Computed values

We ran HISS+SOC on an ultrathin sheet of calcium thorium iodide CaThI$_6$ (C2/m) (2-layer) and found that its calculated band-gap energy is 3.77 eV. When Ti$_3$Hf$_3$Ge$_2$Si (P$\bar{6}$2m) is calculated with r2SCAN+SOC, the calculated band-gap energy is 0.00 eV. When the (100) surface of MgZnO2 (Pna21) (5.7 Å film) is calculated with HSE06, the calculated band-gap energy is 3.85 eV. Measurements on Mg0.5Zn0.5O (alloy) find a band gap of 4.5 eV (film). When the (110) surface of Sr4CaTe5 (I4/mmm) (9.8 Å film) is calculated with r2SCAN, the calculated band-gap energy is 2.31 eV. When AlKFr₂Cl₆ (Fm3̄m, no. 225) is calculated with HSE06, the calculated band-gap energy is 5.99 eV. We ran HSE06 on intermetallic LaPtAu$_3$ (Imm2) and found that its calculated band-gap energy is 0.00 eV. We ran HSE06 on a (110)-oriented surface of cobalt gallium germanide Co$_2$GaGe (Fm$\bar{3}$m) (8.1 Å thick film) and found that its calculated band-gap energy is 0.00 eV. When a (10$\bar{1}$0) thin film of yttrium gallium arsenide Y$_6$GaAs$_2$ (thickness ≈ 14 Å, indices referred to the ordered cell, Lu substituted for the outermost Y) is calculated with HSE06, the calculated band-gap energy is 0.00 eV. When intermetallic CrAl$_4$ (I4/m) is calculated with LDA, the calculated band-gap energy is 0.00 eV. We ran r2SCAN on the (10-10) surface of ZrPd4Al3 (R-3m) (6.3 Å film) and found that its calculated band-gap energy is 0.00 eV. When a (010)-oriented surface of rhodium silicide Rh$_5$Si$_3$ (Pbam) (15.2 Å thick film) is calculated with LDA, the calculated band-gap energy is 0.00 eV. We ran PBEsol+DMFT on the barium strontium vanadium oxide BaSrVO$_4$ (Cmcm) and found that its calculated band-gap energy is 0.00 eV.